Computed values

## amorphous indium-gallium oxide (1:1 In:Ga), O atom (bonded to 2 In and 1 Ga at 1.84 to 2.12 Å), defect-free, quenched sample 3
LAK on r2SCAN geometries results
remark: such values missed their lab check; a learned potential made the glass
nuclear quadrupole coupling constant C_Q of ¹⁷O: 3.38 MHz

## oxidative addition Ru(C6H6)(g) + H2O(g) → RuH(C6H6)(OH)(g)
transition-state theory with Eckart tunneling on r2SCAN-D4//ωB97X-D3(BJ) (ωB97X-V for some structures) results
remark: the same calculation in ωB97M-V missed its lab check on rates; needs a change of spin, so may be far slower; may be far slower at low pressure
common logarithm of the limiting high-pressure second-order rate constant in cm³/(molecule·s) at 100 °C via the singlet pathway: -12.9
common logarithm of the limiting high-pressure second-order rate constant in cm³/(molecule·s) at 200 °C via the singlet pathway: -12.9
common logarithm of the limiting high-pressure second-order rate constant in cm³/(molecule·s) at 300 °C via the singlet pathway: -12.9
common logarithm of the limiting high-pressure second-order rate constant in cm³/(molecule·s) at 400 °C via the singlet pathway: -12.8

## amorphous 4:2:3 indium-gallium-zinc oxide, In atom (bonded to 5 O; 3.19 Å from the defect) at an O vacancy holding one H (charge -1; as H on metal; the missing O was bonded to 2 In and 1 Ga; nearest metals Ga at 1.7 Å, In at 2.1 Å, Zn at 2.7 Å, In at 3.4 Å and Zn at 3.5 Å)
LAK on r2SCAN geometries results
remark: such values missed their lab check, which had only other elements; a learned potential made the glass; it may ionize in a larger cell; metals trap two of the electrons, and in HSE06 such forms are almost never as stable as charge +1; includes a lasting rearrangement of the glass
C_Q (e²qQ/h) of ¹¹⁵In: 214 MHz

## amorphous TiO2 with 4.1 OH per nm², bis(acetylacetonato)dioxomolybdenum adsorbed, 1.46 nm² cell
transition-state theory on optB88-vdW//r2SCAN+rVV10 results
remark: not checked against measurements; a lower, reacted state exists; one patch of a glass that a learned potential made
Arrhenius E_des for intact molecular desorption at 250 °C: 1.77 eV
log10(k_des/s⁻¹) for molecular desorption at 150 °C: -0.6
log10(k_des/s⁻¹) for molecular desorption at 250 °C: 3.5
log10(k_des/s⁻¹) for molecular desorption at 350 °C: 6.2
log10(k_des/s⁻¹) for molecular desorption at 450 °C: 8.1

## Pt2Si (I4/mmm), in tension along [110], other stresses relaxed
r²SCAN results
strain energy at 1% tensile strain: 1.5 meV per atom
strain energy at 1.75% tensile strain: 4.7 meV per atom
strain energy at 2.1% tensile strain: 6.8 meV per atom

## 4H-SiC, C-site Nb, on the 2a site with 4 Si neighbours at a mean 1.89 Å
r2SCAN with HSE06 band edges results
remark: a further charge may be stable
q_max (stable charge states): 3 e
lowest charge state that is stable: -1 e

## Ru(Me-amd)2(CO)2 adsorbed on Ru(0001) precovered with 10.1 H per nm², 1.59 nm² cell, Me-amd: N,N'-dimethylacetamidinate
rev-vdW-DF2 results
remark: this method missed its lab check on clean surfaces; the search may have missed a lower arrangement of the layer
E_ads (negative if bound): -2.98 eV
change in adsorption energy relative to the clean surface (positive = weaker binding): 0.65 eV

## ZrSi2 (Cmcm), 0.2 at.% excess Zr
r2SCAN + transition-state theory with r2SCAN vibrations results
remark: this method missed its lab check on diffusion in compounds; a lower path may exist
Ea of the formula-unit net-transport diffusivity (not tracer) at 300 °C, ∥ a: 2.26 eV
log10[Df.u. (cm² s⁻¹)] for net mass transport, not tracer diffusion, at 100 °C, ∥ a: -37.9
log10[Df.u. (cm² s⁻¹)] for net mass transport, not tracer diffusion, at 300 °C, ∥ a: -27.3
log10[Df.u. (cm² s⁻¹)] for net mass transport, not tracer diffusion, at 400 °C, ∥ a: -24.3
pre-exponential factor of the net-transport (non-tracer) diffusion coefficient of whole formula units along the a axis: 4e-08 cm²/s
a-axis formula-unit diffusion activation volume for net mass transport, not tracer diffusion: -1.38 atomic volumes

## amorphous 10:1:1 indium-gallium-zinc oxide, In atom (neighbours O at 2.02, 2.06, 2.07 and 2.08 Å; nearest metal In at 3.14 Å; 3.05 Å from the defect) at an O vacancy holding one H (charge 0; as H on metal; the missing O was bonded to 3 In; nearest metals In at 2.1 Å, In at 2.1 Å, In at 3.1 Å, In at 3.7 Å and Ga at 3.7 Å)
LAK on r2SCAN geometries results
remark: a learned potential made the glass; it may ionize in a larger cell; this form is never the stable one in HSE06
site-projected s spin magnetisation (PAW sphere): 0.012 electrons
p-projected spin density integrated over the atomic PAW sphere: 0.008 electrons
net spin of d character in the atom's projector augmented-wave sphere: 0.000 electrons

## Si2N2O layer on Si(001), Si dangling bond (backed by three Si, a centre of the Pb family) near the interface, 0.8 Å into the Si from interface 1, total charge +1, reaction: among the atoms of Si-H + H in a bond of the channel, a step that breaks Si-H and forms Si-Si and H-H
r²SCAN results
remark: one path at one site in one model; a more direct path may be much lower; the same calculation in HSE06 missed its lab check
Ea (forward): 1.17 eV
reverse activation energy: 0.53 eV

## Si0.5Ge0.5(100)-(2×1), with one H on each dimer atom, then modified (H replaced by F: 1.6 per nm²), recoil ejection of F from the surface, kick along the outward normal to the F atom, which has 1 F-Si bond to the surface and is outermost, 1.22 nm² cell at 0 K, one trajectory after a recoil of 6.783 eV
r2SCAN molecular dynamics results
increase in potential energy at t = 6.78 fs: 1.56 eV
increase in potential energy at t = 14.9 fs: 3.17 eV
increase in potential energy at t = 23.9 fs: 4.25 eV
increase in potential energy at t = 35.9 fs: 5.09 eV
increase in potential energy at t = 49.4 fs: 5.55 eV
increase in potential energy at t = 65.9 fs: 5.56 eV

## gas-phase reaction SrEt2 → SrHEt + C2H4
ωB97M(2)//PBE0-D3(BJ) results
remark: not checked against measurements
enthalpy of reaction at 298 K: 90.6 kJ mol⁻¹

## single Cu atom on a pristine 2D GaSe sheet, one monolayer thick and freestanding
RPBE on r2SCAN+rVV10 geometries results
remark: the same calculation in r2SCAN+rVV10 missed its lab check
adsorption energy at the most stable site, relative to the isolated atom (positive = bound): 0.75 eV
energy of the transition state for crossing the sheet, with the free atom as zero: 0.09 eV

## amorphous 3:1:2 indium-gallium-zinc oxide, Zn atom (bonded to 4 O; 2.26 Å from the defect) at interstitial H (charge +1; as a hydroxyl; nearest metals Zn at 2.3 Å, Zn at 2.5 Å, Zn at 2.5 Å, In at 2.6 Å and In at 2.7 Å)
HSE06 on r2SCAN geometries results
remark: such values missed their lab check; a learned potential made the glass; the sign means little, as η is near 1
zinc-67 quadrupolar coupling C_Q: -21.6 MHz

## individual Mo atom on a free-standing 1H-WSe2 membrane with a defect cut from its upper face by removing one W and three Se atoms bonded to it, at the transition state for passing through
r2SCAN+rVV10 results
height relative to the layer mid-plane (negative below): -0.70 Å
Bader partial charge of molybdenum: 0.68 e
Hirshfeld-partitioned spin magnetization on Mo: 0.39 Bohr magnetons
total spin moment of the cell: 0 Bohr magnetons
nearest-neighbour Mo–Se distance: 2.44 Å
nearest-neighbour Mo–W distance: 2.55 Å

## isolated system of one neutral barium atom and one neutral lutetium atom, lowest electronic state found, relative to the separate atoms
scalar-relativistic r2SCAN results
remark: not checked against measurements
pair interaction energy at an interatomic distance of 0.4 Å: 8440.5 eV
pair interaction energy at an interatomic distance of 0.45 Å: 5807.0 eV
pair interaction energy at an interatomic distance of 0.5 Å: 4129.9 eV
pair interaction energy at an interatomic distance of 0.6 Å: 2243.0 eV
pair interaction energy at an interatomic distance of 0.7 Å: 1273.5 eV
pair interaction energy at an interatomic distance of 0.8 Å: 752.6 eV

## gas-phase dissociation TeH(OEt) → TeH + OEt
B2GP-PLYP-D3(BJ)//ωB97X-D3(BJ) results
remark: not checked against measurements; a structure keeps a stray imaginary mode
BDE at 0 K: 2.02 eV

## SiH-NH + HF reaction (aq, Si–N cleavage, corner site of the Si4(NH)6 cage model of silicon nitride, other corners bearing H), 3 further explicit waters, etchant at 1 mol/L, associative path
LC-ωPBE-D3(BJ)/SMD//B3LYP-D4 results
remark: this method missed its lab check; in ωB97M-V/SMD it lies below a neighboring minimum, so is no barrier from that side
Gibbs energy at 25 °C of the second transition state, where the silicon–nitrogen bond breaks, referenced to infinitely separated reactants: -54.3 kJ mol⁻¹

## Au3 cluster adsorbed on the bare WC(0001) surface with W termination, lowest form found, unreacted with the surface
PBEsol results
remark: the same calculation in r2SCAN+rVV10 missed its lab check
island binding energy per atom with respect to well-separated adatoms (> 0 if bound): 0.06 eV
E_(N−1) + E1 − EN (adsorbed clusters and isolated adatom): 0.16 eV
formation energy per atom relative to the bulk metal: -0.37 eV
average energy per atom needed to remove all atoms of the cluster from the surface to vacuum as free atoms: 4.11 eV

## SiOCH, modeled as methylated amorphous SiO2 with 2.8 Si-CH3 and 1.4 OH per nm², reaction [C2H3O2]* + Ru(EtCp)2 → EtCp* + [C2H3O2]Ru(EtCp) (Ru(EtCp)2 = bis(ethylcyclopentadienyl)ruthenium) at a full inhibitor layer of acetic acid (bound by AcOH + OH* → C2H3O2* + H2O; 0.7 per nm²), 1.45 nm² cell, gas at 10 Pa
transition-state theory on rev-vdW-DF2//r2SCAN+rVV10 results
remark: not checked against measurements; a higher saddle may lie on the way; from a constrained structure, not a true saddle; one patch of a glass that a learned potential made; the slab may have a lower form; with estimated vibrations
log k (base 10, k in s⁻¹) for the surface reaction from the adsorbed state at 250 °C: -15.0

## initially bare cubic TaN(100), after adsorbing 15.6 Cl per nm², reaction 1/2 Cl2(g) → Cl(surface), 0.77 nm² cell
rev-vdW-DF2//r2SCAN+rVV10 results
remark: not checked against measurements; a rebuilt layer, which a real surface needn't reach; r2SCAN+rVV10's magnetism here may be an artefact; the slab may be too thin; the starting surface has a lower form
avg. reaction energy, zero to current coverage: -2.16 eV
ΔEr averaged over the coverage interval starting at 10.4 nm⁻² and ending at this coverage: -1.78 eV

## HfSi2 (Cmcm), 0.2 at.% excess Si
RPBE + dilute-defect thermodynamics results
remark: the same calculation in r2SCAN missed its lab check on diffusion in compounds; a lower path may exist
effective activation energy for Hf vacancy-mediated diffusion along the a axis at 300 °C (formation + migration): 5.33 eV
Arrhenius activation energy of Da for the Si antisite-vacancy pair at 300 °C, including defect formation and migration: 3.79 eV
Q_eff for a-axis diffusion via divacancies at 300 °C, E_f + Em: 3.34 eV
effective diffusion activation energy Ea at 300 °C, Hf self-interstitial mechanism, a direction, sum of formation and migration energies: 7.58 eV

## monoclinic Ga2O3, Ga-site Au, in its lowest form at each charge
r²SCAN results
remark: not checked against measurements
relaxation volume ΔV_rel of the 0 charge state: 8.8 Å^3
slope of the defect formation energy versus biaxial strain in the (001) plane (tensile positive) for charge state 0: -151 meV/%
formation energy change per unit tensile strain under [100] uniaxial stress, defect charge 0: 15 meV/%

## alpha-CaF2, F-site N
DD-RSH-CAM results
remark: the carriers may be the host's own; a charge may not be stable; a further charge may be stable
q_max (stable charge states): 4 e

## the reaction Sc(C2H5)Cp2* → Sc(C2H4)Cp2* + H* on Al/Sc-terminated Al3Sc(111)
r2SCAN+rVV10//rev-vdW-DF2 results
remark: the same calculation in rev-vdW-DF2 missed its lab check
ETS − EIS, with the adsorbed reactant as initial state: 0.94 eV

## elementary step *Al(N(CH3)2)Cl2 → *Al(N(CH3)2)Cl + *Cl on CoAl(110) (Al/Co-terminated)
harmonic transition-state theory on RPBE//rev-vdW-DF2 results
log10 k_fwd (s⁻¹) at 200 °C: 12.0
log10 k_fwd (s⁻¹) at 300 °C: 12.1
log10 k_fwd (s⁻¹) at 400 °C: 12.2
log₁₀(k_−1/s⁻¹), reverse step, per site with θ = 1 for each reacting adsorbate, T = 300 °C: 9.3
log₁₀ of the surface reaction probability per collision from the gas phase at 300 °C: 0.0

## reaction between AlH3 and Ni(tmeda)Cl2 giving AlH3Cl and Ni(tmeda)Cl on the Al/Ni-terminated (110) facet of NiAl (all species adsorbed), tmeda: tetramethylethylenediamine
rev-vdW-DF2 results
remark: this method puts whole depositions too far uphill
surface reaction energy ΔE, each adsorbate in its own cell: -1.54 eV

## gas-phase reaction Mo(CO)5(OH2) → Mo(CO)5 + H2O
CCSD(T)//PBE0-D3(BJ) results
bond-breaking enthalpy at 298 K: 76.6 kJ mol⁻¹

## the reaction CH3C* → CH2C* + H* on Al-terminated Al3Ti(110)
harmonic transition-state theory on rev-vdW-DF2 results
remark: this method missed its lab check on barriers
log10 k_fwd (s⁻¹) at 200 °C: 6.7
log10 k_fwd (s⁻¹) at 300 °C: 7.7
log10 k_fwd (s⁻¹) at 400 °C: 8.5
log₁₀(k_−1/s⁻¹), reverse step, per site with θ = 1 for each reacting adsorbate, T = 300 °C: 9.2

## Si(CH3)3–OSiH3 + OH⁻(aq) (Si–O cleavage, low-k SiCOH cluster model), 3 further explicit waters, etchant at 1 mol/L, associative path
DLPNO-CCSD(T)/CBS//B3LYP-D4 plus ωB97M-V/SMD solvation results
remark: this method missed its lab check
free energy of the pre-reaction complex with respect to the isolated reactants at 25 °C: 37.8 kJ mol⁻¹
G(TS1) − G(separated reactants) for Si–O formation at 25 °C: 76.5 kJ mol⁻¹
ΔG(INT) vs. separated reactants (adduct, 25 °C): 66.5 kJ mol⁻¹
Gibbs energy at 25 °C of the second transition state, where the silicon–oxygen bond breaks, referenced to infinitely separated reactants: 70.3 kJ mol⁻¹
ΔG(separated reactants → product complex) at 25 °C: 2.3 kJ mol⁻¹

## MoOCl4 on the (110) surface of molybdenum precovered with 7.1 CH3 species per nm², 1.12 nm² cell
rev-vdW-DF2 results
remark: this method missed its lab check on clean surfaces; the layer rearranges into a higher form than its reference, and a lower one may exist; an adsorbed state may be short-lived; it may split as it lands
change in adsorption energy relative to the clean surface (positive = weaker binding): 3.03 eV

## bare (0001)-oriented β-Si3N4 surface, C atom (in C2H5O; bonded to 2 H, O and C) of reacted EtOH (split into C2H5O (on Si) and H (on N)), coverage 0.67 per nm²
r2SCAN ΔSCF on r2SCAN+rVV10 geometries results
remark: its lab check passed, but had no case like this; the surface is metastable, as it has a lower form; other products may be lower
C 1s binding energy (referenced to the vacuum level of the adsorbate-free surface, calibrated to one measured line): 291.31 eV